DFT results

compound & symmetry & system & functional & remark & result \\
\hline
Ni₂S₆Ta₉ & P6̄2m & at the r2SCAN equilibrium geometry & HSE06 + Boltzmann transport with a constant mean free path & the same calculation in r2SCAN missed its lab check; so anisotropic that a polycrystal's value can lie far from the mean & apparent carrier density from the size of the mean Hall coefficient at 295 K 0.511 ×10²² cm⁻³; Hall mobility at 295 K per nm of mean free path 2.33 cm²/(V s) \\
cassiterite (O₂Sn) & - & diffusion of tin-site tungsten via tin vacancies, path: the lowest for long-range travel along one line, charge -2 & HSE06 & not checked against measurements & lowest principal value of the saddle's elastic dipole less the ground state's orientation average (positive if it expands the crystal) -8.7 eV; middle principal value of the saddle's elastic dipole less the ground state's orientation average (positive if it expands the crystal) -3.4 eV; highest principal value of the saddle's elastic dipole less the ground state's orientation average (positive if it expands the crystal) 22.9 eV \\
non-crystalline HfO₂ with 6.7 surface OH groups per square nanometer & - & reaction [C4H4N]* + Hf(NMe2)4 → NMe2* + [C4H4N]Hf(NMe2)3 (Hf(NMe2)4 = tetrakis(dimethylamido)hafnium) at a full inhibitor layer of pyrrole (bound by pyrrole + OH* → C4H4N* + H2O; 3.3 per nm²), less one molecule per cell,, in-plane cell area 1.19 nm² & ωB97M-V//r2SCAN+rVV10 & not checked against measurements; one patch of a glass that a learned potential made & reaction energy (from the separated reactants to the adsorbed products) -0.91 eV; reaction energy (from the separated reactants to the separated products) 0.03 eV \\
reaction WBr₅* + SiI₃* → WBr₄* + SiBrI₃* on the Si-terminated tetragonal WSi₂(112) surface & - & - & harmonic transition-state theory on optB88-vdW//rev-vdW-DF2 & the same calculation in rev-vdW-DF2 missed its lab check on barriers; only an estimate, as no saddle converged & log10 of the forward rate constant in s⁻¹ (200 °C, per site at unit coverages) 3.8; log10 of the forward rate constant in s⁻¹ (300 °C, per site at unit coverages) 5.3; log10 of the forward rate constant in s⁻¹ (400 °C, per site at unit coverages) 6.5 \\
CH₃OH_ads on ruthenium (0001) & - & - & rev-vdW-DF2 & this method missed its lab check on binding energies & harmonic free energy of adsorption at 10 Pa (200 °C) 0.42 eV; harmonic free energy of adsorption at 10 Pa (300 °C) 0.65 eV; harmonic free energy of adsorption at 10 Pa (400 °C) 0.88 eV \\
adsorbed SiH₃I on Si–Ti-terminated C54-TiSi₂(131) (lattice constants ordered a < b < c) & - & - & RPBE//rev-vdW-DF2 & the same calculation in rev-vdW-DF2 missed its lab check on binding energies; some starts fell apart, so it may be short-lived & harmonic free energy of adsorption at 10 Pa (200 °C) 0.45 eV; harmonic free energy of adsorption at 10 Pa (300 °C) 0.70 eV; harmonic free energy of adsorption at 10 Pa (400 °C) 0.95 eV \\
the reaction CH2C(O)CHC(CH2)O* + O* → CH2C(O)CHC(CH)O* + OH* on Mo(111) & - & - & harmonic transition-state theory on RPBE//rev-vdW-DF2 & - & log10 of the forward rate constant in s⁻¹ (200 °C, per site at unit coverages) 1.0; log10 of the forward rate constant in s⁻¹ (300 °C, per site at unit coverages) 3.1; log10 of the forward rate constant in s⁻¹ (400 °C, per site at unit coverages) 4.6; log10 of the backward rate constant in s⁻¹ (300 °C, per site at unit coverages) 6.6 \\
amorphous Zn2SiO4 & - & reaction Si-O + HF → Si-F + H-O of one molecule with one Si-O bond, at one 1.64 Å bond picked for a low transition state, with the attacked Si bonded to 4 O, and the leaving O to 1 Si and 2 Zn at angles of 108° and 125° to the bond & rev-vdW-DF2 on r2SCAN+rVV10 geometries & barely checked against measurements; a learned potential made the glass; other bonds change too; probably about 0.2 eV too low, to judge by coupled cluster on molecules; the search is unsure in glasses with a metal; includes a lasting rearrangement of the glass; a higher saddle may lie on the way & transition-state energy (relative to the free gas and the empty glass) -0.23 eV \\
the reaction CCHCCHCHCHCO* → CCHCHCHCCHC* + O* on Rh(111) & - & - & rev-vdW-DF2 & not checked against measurements & reaction energy (each species adsorbed separately) -0.11 eV \\
alpha-quartz SiO2 & P3221 & Sn on Si's site, net spin 0 μB at charge 0 and 1 μB at charge -1 & HSE06 + one-dimensional multiphonon theory & the same atoms are lower as another defect; one vibration describes it poorly; near or past the s-wave limit, so it only shows fast capture; such values missed their lab check badly, and real capture can be far faster & direct multiphonon capture cross-section at 300 K (electron capture at charge 0) 5.2e-13 cm²; direct multiphonon capture cross-section at 150 K (electron capture at charge 0) 7.2e-13 cm²; direct multiphonon capture cross-section at 450 K (electron capture at charge 0) 4e-13 cm²; direct multiphonon capture coefficient at 300 K (electron capture at charge 0) 8.7e-06 cm³/s; activation energy of the capture cross-section near 300 K (electron capture at charge 0) -0.01 eV \\
clean Si(001)-2×1 terminated by a monolayer of Ge & - & reaction Ga (adatom) + Ge (top layer) → Ga (top layer) + Ge (adatom) (incorporation of an adatom), in-plane supercell area 2.36 nm² & rev-vdW-DF2//r2SCAN+rVV10 & not checked against measurements & incorporation energy (negative if favourable) 0.15 eV \\
tellurantimony (Sb₂Te₃) & - & copper at an interstitial site, best-case growth conditions for incorporation, μ_Cu = 0 eV with the elemental standard state as zero & r2SCAN+rVV10 with HSE06 band edges + a hydrogenic model with r2SCAN's band mass & an unsure finite-size correction; a lower state may be missing; not checked against measurements & formation energy with Fermi level at valence band top (charge 0) 0.93 eV \\
the (01-12) twin boundary in corundum Al2O3 & - & - & r2SCAN & - & shortest Al-Al distance 2.65 Å; shortest Al-O distance 1.85 Å; shortest O-O distance 2.49 Å \\
gas-phase dissociation Mo(NtBu)Me2⁺ → MoMe2 + NtBu⁺ (rearranged) & - & - & ωB97M-V//ωB97X-D3(BJ) & not checked against measurements & dissociation energy at 0 K 4.03 eV \\
gaseous WOCl4(PMe3) & - & name: tetrachlorooxo(trimethylphosphine)tungsten & B2GP-PLYP-D3(BJ)//ωB97X-D3(BJ) & not checked against measurements & vertical ionization energy 9.61 eV; adiabatic ionization energy (the cation is in loosely held pieces) 8.52 eV; vertical electron affinity 2.67 eV; adiabatic electron affinity 3.09 eV; anion vertical detachment energy 3.35 eV \\
single gas-phase pair of neutral Mn and Zr atoms & - & for the lowest state found, signed by the polarity of the zirconium end & scalar-relativistic r2SCAN & - & dipole moment (1.2 Å apart) 1.46 D; dipole moment (1.3 Å apart) 1.56 D; dipole moment (1.4 Å apart) 1.57 D; dipole moment (1.5 Å apart) 1.55 D; dipole moment (1.6 Å apart) 1.59 D; dipole moment (1.8 Å apart) 1.12 D \\